clean Cu(111), reaction Ru(tmm)(CO)3 → Ru(tmm)(CO)2* + CO* (Ru(tmm)(CO)3 = tricarbonyl(trimethylenemethane)ruthenium) at a full inhibitor layer of isopropanol (bound by iPrOH → C3H7O* + ½ H2; 3.4 per nm²), less one molecule per cell,, 1.48 nm² cell, gas at 10 Pa | transition-state theory on rev-vdW-DF2//r2SCAN+rVV10 (remark: not checked against measurements; from a constrained structure, not a true saddle; the inhibitors move aside, over an unknown barrier; the product can fall back, so it assumes a further step that takes 1 s; the top may be a constrained point on the way into the layer; with estimated vibrations) | log10 of the net rate per site in s⁻¹, ignoring competing reactions (150 °C): -9.8 | log10 of the net rate per site in s⁻¹, ignoring competing reactions (250 °C): -10.5 | log10 of the net rate per site in s⁻¹, ignoring competing reactions (350 °C): -10.9
clean Ru(0001), reaction [C2H4S2]H* + Hf(NMe2)4 → [C2H4S2]Hf(NMe2)3* + HNMe2 (Hf(NMe2)4 = tetrakis(dimethylamido)hafnium) at a full inhibitor layer of 1,2-ethanedithiol (bound by ethanedithiol → C2H5S2* + ½ H2; 3.2 per nm²), less one molecule per cell,, 1.57 nm² cell, gas at 10 Pa | transition-state theory on optB88-vdW//r2SCAN+rVV10 (remark: not checked against measurements; with estimated vibrations) | log10 of the net rate per site in s⁻¹, ignoring competing reactions (150 °C): 4.1 | log10 of the net rate per site in s⁻¹, ignoring competing reactions (250 °C): 3.4 | log10 of the net rate per site in s⁻¹, ignoring competing reactions (350 °C): 1.9
hydroxylated w-ZnO(0001) with 5.6 bridging OH nm⁻², reaction O-[C3H9Si]* + Ru(EtCp)2 → O-Ru(EtCp)* + [C3H9Si]EtCp (Ru(EtCp)2 = bis(ethylcyclopentadienyl)ruthenium) at a full inhibitor layer of (dimethylamino)trimethylsilane (bound by SiMe3(NMe2) + H* → SiC3H9* + C2H7N; 2.8 per nm²), less one molecule per cell,, 1.44 nm² cell, gas at 10 Pa | transition-state theory on r2SCAN+rVV10 (remark: not checked against measurements; from a constrained structure, not a true saddle; the final products' energy is unknown; the polar slab has an unscreened field; with estimated vibrations) | log10 of the net rate per site in s⁻¹, ignoring competing reactions (150 °C): -49.1 | log10 of the net rate per site in s⁻¹, ignoring competing reactions (250 °C): -40.0 | log10 of the net rate per site in s⁻¹, ignoring competing reactions (350 °C): -33.8
hexagonal-phase La2O3(0001) hydroxylated to 10.0 OH groups/nm², reaction O-H* + MoCl5 → O-MoCl4* + HCl at a full inhibitor layer of butanethiol (bound by BuSH + OH* → C4H9S* + H2O; 5.8 per nm²), 1.20 nm² cell, gas at 10 Pa | transition-state theory on rev-vdW-DF2//r2SCAN+rVV10 (remark: not checked against measurements; from a constrained structure, not a true saddle; the final products' energy is unknown; the slab has a lower form; the surface has many forms, and lower ones may exist; with estimated vibrations) | log10 of the net rate per site in s⁻¹, ignoring competing reactions (250 °C): -43.5 | log10 of the net rate per site in s⁻¹, ignoring competing reactions (400 °C): -34.2 | log10 of the net rate per site in s⁻¹, ignoring competing reactions (550 °C): -28.2
clean TiN(100), reaction C8H17S* → C8H16 + SH* at a full inhibitor layer of 1-octanethiol (bound by OctSH → C8H17S* + ½ H2; 5.6 per nm²), 1.78 nm² cell | transition-state theory on r2SCAN+rVV10 (remark: this method missed its lab check on layers' densities and losses; with estimated vibrations) | log10 of the net rate per site in s⁻¹, ignoring competing reactions (150 °C): -22.5 | log10 of the net rate per site in s⁻¹, ignoring competing reactions (250 °C): -15.6 | log10 of the net rate per site in s⁻¹, ignoring competing reactions (350 °C): -10.9 | log10 of the net rate per site in s⁻¹, ignoring competing reactions (450 °C): -7.5
dimerized Ge(100)-(2×1) surface saturated with one H atom per dimer atom, reaction Ge-H* + Hf(NMe2)4 → Ge-NMe2* + HfH(NMe2)3 (Hf(NMe2)4 = tetrakis(dimethylamido)hafnium), 1.28 nm² cell, gas at 10 Pa | transition-state theory on HSE06-D3(BJ)//r2SCAN+rVV10 (remark: r2SCAN+rVV10 missed its lab check on sticking probabilities; a lower path may exist; with estimated vibrations) | log10 of the net rate per site in s⁻¹, ignoring competing reactions (150 °C): -6.4 | log10 of the net rate per site in s⁻¹, ignoring competing reactions (250 °C): -5.2 | log10 of the net rate per site in s⁻¹, ignoring competing reactions (350 °C): -4.6 | log10 of the net rate per site in s⁻¹, ignoring competing reactions (450 °C): -4.2
aminated (001) facet of monoclinic HfO2 with bridge sites occupied by NH2 at 3.8 groups/nm² and OH at 3.8 groups/nm², reaction N-H* + MoO2Cl2 → N-MoO2Cl* + HCl, 1.06 nm² cell, gas at 10 Pa | transition-state theory on HSE06-D3(BJ)//r2SCAN+rVV10 (remark: r2SCAN+rVV10 missed its lab check on sticking probabilities; a higher saddle may lie on the way; the slab has a lower form) | log10 of the net rate per site in s⁻¹, ignoring competing reactions (150 °C): -0.8 | log10 of the net rate per site in s⁻¹, ignoring competing reactions (250 °C): 1.8 | log10 of the net rate per site in s⁻¹, ignoring competing reactions (350 °C): 3.4 | log10 of the net rate per site in s⁻¹, ignoring competing reactions (450 °C): 4.0
bare c-TaN(100) (distorted), reaction Hf(NMe2)4 → C8H23HfN4* + H* (by C-H scission, with the H going to the surface's N; Hf(NMe2)4 = tetrakis(dimethylamido)hafnium), 1.54 nm² cell, gas at 10 Pa | transition-state theory on rev-vdW-DF2//r2SCAN+rVV10 (remark: this method missed its lab check on sticking probabilities; a structure isn't fully relaxed; includes a rearrangement of the surface; its electronic state is in doubt; the ideal slab's distortion is peculiar to this cell; the product can fall back, so it assumes a further step that takes 1 s; with estimated vibrations) | log10 of the net rate per site in s⁻¹, ignoring competing reactions (150 °C): -14.5 | log10 of the net rate per site in s⁻¹, ignoring competing reactions (250 °C): -12.2 | log10 of the net rate per site in s⁻¹, ignoring competing reactions (350 °C): -10.6 | log10 of the net rate per site in s⁻¹, ignoring competing reactions (450 °C): -9.4
bare W(110), reaction C5H7N2* + H2 → IMe + H* at a full inhibitor layer of 1,3-dimethylimidazol-2-ylidene (bound by IMe → C5H7N2* + ½ H2; 3.4 per nm²), 1.48 nm² cell, gas at 10 Pa | transition-state theory on r2SCAN+rVV10 (remark: this method missed its lab check on layers' densities and losses; the loss may only thin the layer; the saddle may be that of another motion) | log10 of the net rate per site in s⁻¹, ignoring competing reactions (150 °C): -13.1 | log10 of the net rate per site in s⁻¹, ignoring competing reactions (250 °C): -7.6 | log10 of the net rate per site in s⁻¹, ignoring competing reactions (350 °C): -4.9 | log10 of the net rate per site in s⁻¹, ignoring competing reactions (450 °C): -3.1
clean Mo(110), reaction MoF6 → MoF4* + F* + F* at a full inhibitor layer of ethanol (bound by EtOH → C2H5O* + ½ H2; 5.9 per nm²), less one molecule per cell,, 1.54 nm² cell, gas at 10 Pa | transition-state theory on rev-vdW-DF2//r2SCAN+rVV10 (remark: not checked against measurements; the inhibitors move aside, over an unknown barrier; the product can fall back, so it assumes a further step that takes 1 s; the reference layer relaxed to a lower form; with estimated vibrations) | log10 of the net rate per site in s⁻¹, ignoring competing reactions (250 °C): 2.3 | log10 of the net rate per site in s⁻¹, ignoring competing reactions (400 °C): 1.8 | log10 of the net rate per site in s⁻¹, ignoring competing reactions (550 °C): 1.4
a-Si3N4 surface bearing 4.3 NH2 groups and 4.3 NH groups per nm², reaction N-H* + MoCp2H2 → N-MoH(C5H5)2* + H2 (MoCp2H2 = bis(cyclopentadienyl)dihydridomolybdenum) at a full inhibitor layer of acetic acid (bound by AcOH + NH2* → C2H3O2* + NH3; 4.3 per nm²), less one molecule per cell,, 1.16 nm² cell, gas at 10 Pa | transition-state theory on ωB97M-V//r2SCAN+rVV10 (remark: not checked against measurements; a structure isn't fully relaxed; from a constrained structure, not a true saddle; its edge-sharing tetrahedra may be unusually reactive; one patch of a glass that a learned potential made; the slab has a lower form; with estimated vibrations) | log10 of the net rate per site in s⁻¹, ignoring competing reactions (150 °C): -32.7 | log10 of the net rate per site in s⁻¹, ignoring competing reactions (250 °C): -26.8 | log10 of the net rate per site in s⁻¹, ignoring competing reactions (350 °C): -22.7
methylated amorphous SiO2 (a model of SiOCH), with 2.8 Si-CH3 and 1.4 OH per nm², reaction O-H* + Mn(iPr-amd)2 → O-Mn(iPr-amd)* + HiPr-amd (Mn(iPr-amd)2 = bis(N,N'-diisopropylacetamidinato)manganese) at a full inhibitor layer of (dimethylamino)trimethylsilane (bound by SiMe3(NMe2) + H* → SiC3H9* + C2H7N; 0.7 per nm²), 1.45 nm² cell, gas at 10 Pa | transition-state theory on optB88-vdW//r2SCAN+rVV10 (remark: not checked against measurements; from a constrained structure, not a true saddle; one patch of a glass that a learned potential made; the product can fall back, so it assumes a further step that takes 1 s; the slab may have a lower form; with estimated vibrations) | log10 of the net rate per site in s⁻¹, ignoring competing reactions (150 °C): 3.9 | log10 of the net rate per site in s⁻¹, ignoring competing reactions (250 °C): 2.1 | log10 of the net rate per site in s⁻¹, ignoring competing reactions (350 °C): 1.5
product state of O-H* + Ru(cymene)(chd) → O-Ru(cymene)(chd·H)* on amorphous TiO2 with 4.1 OH per nm², reaction Ru(cymene)(chd·H)* + H2 → RuH(cymene)(chd·H)* + H* (with that H on an atom that held the fragment, and then RuC16H24 leaves to the gas), 1.46 nm² cell, gas at 10 Pa | transition-state theory on r2SCAN+rVV10 (remark: not checked against measurements; a lower path may exist; an upper limit; one patch of a glass that a learned potential made) | log10 of the net rate per site in s⁻¹, ignoring competing reactions (150 °C): -10.8 | log10 of the net rate per site in s⁻¹, ignoring competing reactions (250 °C): -8.1 | log10 of the net rate per site in s⁻¹, ignoring competing reactions (350 °C): -6.3 | log10 of the net rate per site in s⁻¹, ignoring competing reactions (450 °C): -4.9
amorphous Si2N2O with 1.7 NH2, 3.4 OH and 3.4 NH per nm², reaction O-H* + Ru(PhEt)(Et-chd) → O-Ru(Et-chd)(PhEt·H)* (Ru(PhEt)(Et-chd) = (1-ethyl-1,4-cyclohexadiene)(ethylbenzene)ruthenium), 1.18 nm² cell, gas at 10 Pa | transition-state theory on r2SCAN+rVV10 (remark: this method missed its lab check on sticking probabilities; a higher saddle may lie on the way; a lower path may exist; an unconfirmed saddle; crowded by its periodic images; from a constrained structure, not a true saddle; its edge-sharing tetrahedra may be unusually reactive; one patch of a glass that a learned potential made; the product can fall back, so it assumes a further step that takes 1 s; the slab has a lower form; with estimated vibrations) | log10 of the net rate per site in s⁻¹, ignoring competing reactions (150 °C): -18.3 | log10 of the net rate per site in s⁻¹, ignoring competing reactions (250 °C): -17.9 | log10 of the net rate per site in s⁻¹, ignoring competing reactions (350 °C): -17.6 | log10 of the net rate per site in s⁻¹, ignoring competing reactions (450 °C): -17.4
clean NiAl(110), reaction [C4H9S]* + MoCl5 → Cl* + [C4H9S]MoCl4 at a full inhibitor layer of butanethiol (bound by BuSH → C4H9S* + ½ H2; 6.5 per nm²), 0.92 nm² cell, gas at 10 Pa | transition-state theory on optB88-vdW//r2SCAN+rVV10 (remark: not checked against measurements; an inhibitor lifts off the surface, over an unknown barrier; from a constrained structure, not a true saddle; includes a rearrangement of the surface; the adsorbed precursor is ionized, so this holds only at about one per cell; the separated products may be too high; the top is only an upper limit; the top may be a constrained point on the way into the layer; with estimated vibrations) | log10 of the net rate per site in s⁻¹, ignoring competing reactions (250 °C): -11.0 | log10 of the net rate per site in s⁻¹, ignoring competing reactions (400 °C): -8.7 | log10 of the net rate per site in s⁻¹, ignoring competing reactions (550 °C): -7.1
AlN(0001), with NH2 on three in four of the top Al atoms and NH3 on the rest, carrying the product of N-H* + RuCp2 → N-Ru(C5H5)* + CpH, reaction Ru(C5H5)* + H2 → RuH* + CpH, 1.00 nm² cell, gas at 10 Pa | transition-state theory on r2SCAN+rVV10 (remark: not checked against measurements; a structure isn't fully relaxed; an approximate top, which may be no true saddle; the polar slab has an unscreened field; the product can fall back, so it assumes a further step that takes 1 s; the reference surface relaxed to a lower form; the saddle covers only part of the step) | log10 of the net rate per site in s⁻¹, ignoring competing reactions (150 °C): -23.7 | log10 of the net rate per site in s⁻¹, ignoring competing reactions (250 °C): -21.2 | log10 of the net rate per site in s⁻¹, ignoring competing reactions (350 °C): -19.4 | log10 of the net rate per site in s⁻¹, ignoring competing reactions (450 °C): -16.2
OH-covered wurtzite CoO(0001) (5.7 bridging OH/nm²) as a model for the native oxide on Co, reaction C3H9Si* + H2O → C3H10OSi + H* at a full inhibitor layer of (dimethylamino)trimethylsilane (bound by SiMe3(NMe2) + H* → SiC3H9* + C2H7N; 2.8 per nm²), 1.40 nm² cell, gas at 10 Pa | transition-state theory on r2SCAN+rVV10 (remark: this method missed its lab check on layers' densities and losses; a higher saddle may lie on the way; a lower path may exist; includes a rearrangement of the surface; the saddle covers only part of the step; with estimated vibrations) | log10 of the net rate per site in s⁻¹, ignoring competing reactions (150 °C): -10.5 | log10 of the net rate per site in s⁻¹, ignoring competing reactions (250 °C): -8.4 | log10 of the net rate per site in s⁻¹, ignoring competing reactions (350 °C): -7.0 | log10 of the net rate per site in s⁻¹, ignoring competing reactions (450 °C): -6.0
disordered RuO2 layer on Ru(0001), with 3.8 OH per nm² (a model of ruthenium's native oxide), reaction Ru(tmm)(CO)3 → Ru(tmm)(CO)2* + CO (Ru(tmm)(CO)3 = tricarbonyl(trimethylenemethane)ruthenium) at a full inhibitor layer of pyridine (bound by pyridine → pyridine*; 1.9 per nm²), less one molecule per cell,, 1.57 nm² cell, gas at 10 Pa | transition-state theory on r2SCAN+rVV10 (remark: not checked against measurements; from a constrained structure, not a true saddle; one patch of a glass that a learned potential made; the products lie above the transition state; with estimated vibrations) | log10 of the net rate per site in s⁻¹, ignoring competing reactions (150 °C): -2.2 | log10 of the net rate per site in s⁻¹, ignoring competing reactions (250 °C): -0.4 | log10 of the net rate per site in s⁻¹, ignoring competing reactions (350 °C): -0.2
clean Pt(111), reaction [C4H10O3P]* + Ru(tmm)(CO)3 → [C4H10O3P]Ru(tmm)(CO)2* + CO (Ru(tmm)(CO)3 = tricarbonyl(trimethylenemethane)ruthenium) at a full inhibitor layer of butylphosphonic acid (bound by BuPO3H2 → PC4H10O3* + ½ H2; 4.8 per nm²), less one molecule per cell,, 1.67 nm² cell, gas at 10 Pa | transition-state theory on r2SCAN+rVV10 (remark: not checked against measurements; from a constrained structure, not a true saddle; the reference layer relaxed to a lower form; with estimated vibrations) | log10 of the net rate per site in s⁻¹, ignoring competing reactions (150 °C): -16.5 | log10 of the net rate per site in s⁻¹, ignoring competing reactions (250 °C): -13.7 | log10 of the net rate per site in s⁻¹, ignoring competing reactions (350 °C): -11.8
amorphous Al2O3 with 7.2 OH per nm², reaction O-H* + WOCl4 → O-WOCl3* + HCl at a full inhibitor layer of (dimethylamino)trimethylsilane (bound by SiMe3(NMe2) + H* → SiC3H9* + C2H7N; 2.7 per nm²), 1.11 nm² cell, gas at 10 Pa | transition-state theory on HSE06-D3(BJ)//r2SCAN+rVV10 (remark: not checked against measurements; one patch of a glass that a learned potential made; the slab has a lower form; with estimated vibrations) | log10 of the net rate per site in s⁻¹, ignoring competing reactions (250 °C): -5.7 | log10 of the net rate per site in s⁻¹, ignoring competing reactions (400 °C): -4.7 | log10 of the net rate per site in s⁻¹, ignoring competing reactions (550 °C): -4.0
H–Si(110) (every top-layer Si singly H-terminated), reaction Si-H* + HfCl4 → Si-Cl* + HfHCl3, 1.25 nm² cell, gas at 10 Pa | transition-state theory on optB88-vdW//r2SCAN+rVV10 (remark: r2SCAN+rVV10 missed its lab check on sticking probabilities) | log10 of the net rate per site in s⁻¹, ignoring competing reactions (150 °C): -11.6 | log10 of the net rate per site in s⁻¹, ignoring competing reactions (250 °C): -9.5 | log10 of the net rate per site in s⁻¹, ignoring competing reactions (350 °C): -8.0 | log10 of the net rate per site in s⁻¹, ignoring competing reactions (450 °C): -6.9
amorphous InGaZnO4 surface bearing 6.9 OH groups per nm², reaction O-H* + Ru(EtCp)2 → O-Ru(EtCp)* + EtCpH (Ru(EtCp)2 = bis(ethylcyclopentadienyl)ruthenium) at a full inhibitor layer of aniline (bound by aniline + OH* → C6H6N* + H2O; 4.3 per nm²), less one molecule per cell,, 1.16 nm² cell, gas at 10 Pa | transition-state theory on HSE06-D3(BJ)//r2SCAN+rVV10 (remark: not checked against measurements; a spectator ligand has slipped on or left its metal; an upper limit; assumes that the by-product leaves freely; crowded by its periodic images; from a constrained structure, not a true saddle; one patch of a glass that a learned potential made; the final products' energy is unknown; the slab has a lower form; with estimated vibrations) | log10 of the net rate per site in s⁻¹, ignoring competing reactions (150 °C): -37.9 | log10 of the net rate per site in s⁻¹, ignoring competing reactions (250 °C): -30.9 | log10 of the net rate per site in s⁻¹, ignoring competing reactions (350 °C): -26.2
amorphous MoO3 with 4.1 OH per nm² (a model of molybdenum's native oxide), carrying the product of O-H* + Ru(EtCp)(NC4H4) → O-Ru(EtCp)* + pyrrole, reaction Ru(EtCp)* + H2 → RuH* + EtCpH, 1.46 nm² cell, gas at 10 Pa | transition-state theory on HSE06-D3(BJ)//r2SCAN+rVV10 (remark: not checked against measurements; from a constrained structure, not a true saddle; its electronic state is in doubt; one patch of a glass that a learned potential made; the precursor's own reaction is doubtful; with estimated vibrations) | log10 of the net rate per site in s⁻¹, ignoring competing reactions (150 °C): -23.0 | log10 of the net rate per site in s⁻¹, ignoring competing reactions (250 °C): -17.0 | log10 of the net rate per site in s⁻¹, ignoring competing reactions (350 °C): -13.0 | log10 of the net rate per site in s⁻¹, ignoring competing reactions (450 °C): -10.1
model native oxide of W: a-WO3, 4.1 OH nm⁻², reaction O-H* + MoCl5 → O-MoCl4* + HCl at a full inhibitor layer of trimethoxy(propyl)silane (bound by Si(nPr)(OMe)3 + H* → SiC5H13O2* + CH4O; 2.0 per nm²), less one molecule per cell,, 1.46 nm² cell, gas at 10 Pa | transition-state theory on HSE06-D3(BJ)//r2SCAN+rVV10 (remark: not checked against measurements; from a constrained structure, not a true saddle; its electronic state is in doubt; one patch of a glass that a learned potential made; with estimated vibrations) | log10 of the net rate per site in s⁻¹, ignoring competing reactions (250 °C): -0.2 | log10 of the net rate per site in s⁻¹, ignoring competing reactions (400 °C): -0.2 | log10 of the net rate per site in s⁻¹, ignoring competing reactions (550 °C): -0.2